Calculated properties

methyl-terminated amorphous SiO2 with residual OH (2.8 Si-CH3 and 1.4 OH per nm²), a model of SiOCH, reaction O-H* + SiMe3(NMe2) → O-SiMe3* + HNMe2 (SiMe3(NMe2) = (dimethylamino)trimethylsilane), 1.45 nm² cell; optB88-vdW//r2SCAN+rVV10 (remark: not checked against measurements; one patch of a glass that a learned potential made; the slab may have a lower form); reaction energy (from the separated reactants to the adsorbed products) -1.62 eV; reaction energy (from the separated reactants to the separated products) -1.06 eV; desorption energy of the gaseous product 0.57 eV
gas-phase dissociative ionization e⁻ + NbMe → Nb + CH3⁺ + 2 e⁻; CCSD(T)//ωB97X-D3(BJ) (remark: not checked against measurements); thermochemical threshold energy at 0 K 12.34 eV